A complex of a substitutional silicon impurity at the hafnium site and a substitutional magnesium impurity at the hafnium site in orthorhombic HfO2 (space group Pca2_1, orthorhombic) (charge -1, spin 1/2, about C1 symmetry, nucleus: Hf with 7 O at 2.05 to 2.32 Å, 3.45 Å from the atom with the most spin) was studied in r²SCAN on HSE06 geometries (remark: this charge is never the stable one; the electron may be partly the host's own; the isotropic part lacks core polarization), where its A_iso(¹⁷⁷Hf) equals -6.64 MHz and its ¹⁷⁷Hf anisotropic hyperfine parameter b (A∥ = a + 2b) equals 0.15 MHz.